Computed values

When tetragonal Ti2Co3NiAl6 (I4mm, No. 107) is calculated with OFR2, the density of states within about 0.4 eV of the Fermi level is 0.612 states/eV per atom. When Cr3WSb8 (P422) (-2.4% biaxial strain in the (110) plane) is calculated with DFT-LDA, the density of states within about 0.4 eV of the Fermi level is 0.728 states/eV per atom, the spin polarisation near the Fermi level is 22.56 % and the largest spin moment on one atom is 2.694 μB. When orthorhombic LaCoNiGa5 (Imm2, No. 44) is calculated with BLYP, the density of states within about 0.4 eV of the Fermi level is 0.494 states/eV per atom and the energy of mixing from LaCo2Ga5 and LaNi2Ga5 in the Immm structure is -3.164 meV/atom. When Zr6AlGa2C3 (C2/m) is calculated with HSE, the density of states within about 0.4 eV of the Fermi level is 0.275 states/eV per atom, the highest zone-centre vibration of the computed cell is 601.8 cm⁻¹ and the energy of mixing from Zr2GaC and Zr2AlC in the R-3m structure is 3.021 meV/atom.